## Mn2Fe4GeGa (space group Amm2)
optB88-vdW results
remark: doubtful: it includes the strain energy of another functional's geometry
energy of mixing from Mn6GeGa and Fe6GeGa in the Amm2 structure: -3.072 meV/atom